Computed values

PET-MAD-S 1.6 (machine-learned potential) predicts that HfZr3SiC2 in Cmcm has a bulk modulus of 153 GPa.
DFT (r2SCAN) predicts that KNaPH in P3m1 has a bulk modulus of 19 GPa.
DFT-PBEsol predicts that Fe5Co in P-1 (remark: doubtful: it relaxed to a cell whose proportions differ from the given one's by over 8%) has a bulk modulus of 202 GPa.
MEAM (force field) gives TiV in P4/nmm a bulk modulus of 135 GPa.
EAM (force field) predicts that FeCoPt4Ni2 in I4/mmm has a bulk modulus of 218 GPa.
MACE-MPA-0 (machine-learned potential) gives ScAlGa2Nb4O16 in P1 a bulk modulus of 174 GPa.
PET-MAD-S 1.6 (machine-learned potential) gives Sc5GeTe4 in I4/m a bulk modulus of 63 GPa.
PET-MAD-S 1.6 (machine-learned potential) predicts that VTa2NbC4 in R3m has a bulk modulus of 237 GPa.
DFT-PBEsol gives Y6ZnSe5 in C2/m a bulk modulus of 78 GPa.
DFT-PBEsol gives GaAl2N2P in P3m1 a bulk modulus of 128 GPa.
SevenNet-l3i5 (machine-learned potential) gives TiNbO4 in I4_1md a bulk modulus of 205 GPa.
DFT (r2SCAN) predicts that Y2ScHf3Ir6 in Immm has a bulk modulus of 179 GPa.
DFT (r2SCAN) predicts that Ga2PSb in Pmn21 has a bulk modulus of 67 GPa.
SevenNet-0 (machine-learned potential) predicts that CuFeCoGe2 in Pmma has a bulk modulus of 134 GPa.
SevenNet-0 (machine-learned potential) gives Ni2CuIn2 in P3m1 a bulk modulus of 115 GPa.
DFT-PBEsol gives Ti6Nb3FeCo2 in Cmmm a bulk modulus of 162 GPa.